DFT results

Calculations on Bi3GaIn2 (No. 21) (-1.6% biaxial strain in the (100) plane) with PBEsol yield a volume of 27.6 Å³/atom.
With PBEsol, we obtain for FeLiN (No. 186) a volume of 10.5 Å³/atom.
Calculations on C2Hf3N6Nb5 (No. 38) with PET-OMAD-S (machine-learned potential) yield a volume of 11.0 Å³/atom.
Calculations on BaO6Sn3 (No. 160) with MACE-MPA-0 (machine-learned potential) yield a volume of 15.5 Å³/atom.